Be12Co (I4/mmm, #139)
functional: DFT (r2SCAN)
free-carrier plasma energy without interband screening: 3.82 eV
lowest principal unscreened plasma frequency: 3.60 eV
lowest plasmon excitation energy: 20.09 eV
solar absorptivity of the opaque material: 47 %
T_lum (film thickness 10 nm): 25 %
hyperbolic window width: 0.00 eV